DFT results

## La3CoGa3 (C2/m, #12)
DFT (r2SCAN) results
d_NN(Co–Ga): 2.46 Å
Ga–Ga nearest-neighbor distance: 2.63 Å
d_NN(La–Co): 2.97 Å
d_NN(La–Ga): 3.18 Å

## LaMgPt2Ga (I-4m2, #119)
DFT (r2SCAN) results
shear modulus: 22.5 GPa
elastic modulus: 63.2 GPa
Poisson's ratio: 0.40
density ρ: 10.2 g cm⁻³
hydrostatic bulk modulus: 107 GPa
universal anisotropy index A^U: 0.11

## Ag2ScTi2S6 (P-31m, #162)
DFT (r2SCAN) results
density ρ: 4.26 g cm⁻³

## Ca3TeS2 (P-3m1)
r2SCAN+rVV10 results
elastic constant C11: 101 GPa
elastic constant C12: 27.5 GPa
elastic constant C13: 34.7 GPa
elastic constant C33: 94.0 GPa
elastic constant C44: 44.8 GPa
elastic constant C14: 8.9 GPa